Simulation summary

With hybrid DFT (HSE06), we obtain for a Ga vacancy decorated with 3 H near the a-HfO₂/a-InGa₃Zn₂O₈ heterointerface (3.0 Å into the amorphous InGa3Zn2O8 from interface 1) (remark: one site in one model) a total spin moment in charge state +2 of 0.00 μB.

Calculations on ligand substitution in aqueous medium ([TaO(OH)₃(H₂O)₂] + C₄H₆O₆ ⇄ [Ta(C₄H₄O₆)(OH)₃(H₂O)] + 2 H₂O) (ligand, in any protonation state: L-tartrate) with DLPNO-CCSD(T)/CBS//B3LYP-D4 plus ωB97M-V/SMD solvation with no outer waters (remark: not checked against measurements, and ωB97M-V/SMD's mean absolute error on binding constants is 8.1 log units) yield a log10 equilibrium constant (25 °C) of 9.2.

With HSE06 on r²SCAN geometries, we obtain for an In atom (neighbours O at 2.04, 2.07, 2.09 and 2.14 Å; nearest metal Zn at 3.29 Å; 2.37 Å from the defect) at an O vacancy (charge +1; the missing O was bonded to 2 In, 1 Ga and 1 Zn; nearest metals In at 2.1 Å, Zn at 2.2 Å, In at 2.4 Å, Ga at 3.0 Å and Zn at 3.1 Å) in amorphous In-Ga-Zn oxide (In:Ga:Zn = 1:3:2) (remark: not checked against measurements; a learned potential made the glass; this method's Ga and In couplings were 30 to 70% too small in two measured radicals; the isotropic part lacks core polarization; this form is never the stable one in HSE06) an isotropic hyperfine interaction with the indium-115 nucleus of 143 MHz, a smallest-magnitude principal value of the ¹¹⁵In hyperfine tensor of 136 MHz, an intermediate-magnitude principal value of the ¹¹⁵In hyperfine tensor of 137 MHz and a largest-magnitude principal value of the ¹¹⁵In hyperfine tensor of 157 MHz.

With r²SCAN+rVV10, we obtain for an inhibitor layer of bis(dimethylamino)dimethylsilane (bound by SiMe2(NMe2)2 → SiC4H12N* + C2H6N*) on bare C54-phase TiSi₂(001) (1.57 nm² cell, 0.6 molecules per nm²) (remark: the slab has a lower form) an electron work function of 3.25 eV.

With r²SCAN-D4//ωB97X-D3(BJ), we obtain for the BH₂(CO) + H channel of gas-phase BH₃(CO) dissociation (remark: not checked against measurements) a bond dissociation energy D_0 of 3.16 eV.

Calculations on the point defect Vac_Hf in monoclinic HfO₂ (charge +1, spin 1/2, about C1 symmetry, nucleus: O with 3 Hf at 2.04 to 2.10 Å, 2.82 Å from the atom with the most spin) with r²SCAN on HSE06 geometries (remark: a lower, rearranged state exists; the state is in doubt; in a test radical the isotropic part was over 25% off the all-electron value) yield a Fermi contact hyperfine coupling a_iso of ¹⁷O of -5.24 MHz and a ¹⁷O dipolar hyperfine coupling T (A∥ = a_iso + 2T) of -3.25 MHz.

Calculations on La-doped rutile TiO₂ with 1 La replacing Ti and 1 interstitial H per 8 formula units (lowest arrangement found, stress-free, space group P1, the ideal rutile cell's axes a ≤ b) with DFT-LDA (remark: the same calculation in PBEsol on the r2SCAN+rVV10 structure missed its lab check; the rutile cell is partly reconstructed) yield a high-frequency dielectric constant along a of 5.56, a high-frequency relative permittivity ε_∞ in the b direction of 5.72 and an ε_∞ along c of 6.55.

Calculations on an N atom (in C6H18HfN3; bonded to 2 C and Hf, and to Al of the surface) of the adsorbed product of the step Hf(NMe2)4 → Hf(NMe2)3* + NMe2* on uncovered (111) face of aluminum (coverage 0.91 per nm²) with r²SCAN on r²SCAN+rVV10 geometries (remark: the product may have lower forms) yield an initial-state Bader charge of N (no core hole) of -1.45 e, a final-state partial charge on N from Bader analysis, including the charge of the core hole of -1.31 e and a gain in QTAIM electron population of the adsorbate due to the core hole (exaggerates the charge transfer) of 0.58.